Computed values

Ag2CO3 (P21/m), +1% uniaxial strain along [001] / HSE / calculated bandgap: 2.1 eV [lab value: unstrained Ag2CO3 (monoclinic, P21/m): band gap = 2.5 eV]
GeSe2 (P41212, #92), +4.5% shear, axes [100] and [001] / HSE / calculated bandgap: 2.0 eV [lab value: unstrained GeSe2 (amorphous): optical gap = 2.1 eV (298 K)]
GaAl4As2Sb3 (I-4m2, #119), biaxially strained by -0.5% in the (001) plane / GGA-PBEsol / calculated bandgap: 0.8 eV
CdHgZnS3 (P3m1, #156) / GW (G₀W₀@LDA) / calculated bandgap: 1.2 eV
TaPtSe4 (P2/m, #10) / HSE06+D3(BJ) / calculated bandgap: 0.0 eV
Hf2Ta2S5Se3 (P3m1), at 3 GPa / r2SCAN-L / calculated bandgap: 0.0 eV
CdMg2ZnS4 (P3m1, #156) / DFT-LDA / calculated bandgap: 1.9 eV
SrAg2SeTe (P3m1) / DD-PBE0 / calculated bandgap: 1.1 eV